Calculated properties

DFT-LDA run on w-Ga0.75Sc0.25N:Gd with Gd at 4.17% of cation sites, zero external stress, random alloy modelled by one Ga34Sc12Gd2N48 SQS (remark: the same calculation in r2SCAN+rVV10 missed its lab check) finished: optical permittivity perpendicular to c = 6.19, optical permittivity along c = 6.33